Crystal  System  Method  Remark  Migration barrier of the pair of substitutional F and a vacancy on W sites (along [010]) [eV]  Migration barrier of the pair of substitutional F and a vacancy on W sites (along [-100]) [eV]  Migration barrier of the interstitial F (along [010]) [eV]  Migration barrier of the interstitial F (along [-100]) [eV]
F diffusion along the coincidence interface of W(001) with TiN(001)  8:9 supercell match, relative rotation 45°, with the strain (-0.2% and -0.2%) applied to TiN  DFT-PBEsol  the same calculation in r2SCAN missed its lab check; an idealized interface  3.48  3.48  2.11  2.11